{"formula": "triclinic AgCuPd₃", "sg": "P-1", "xc": "r²SCAN", "average volume per atom [Å³/atom]": 14.8}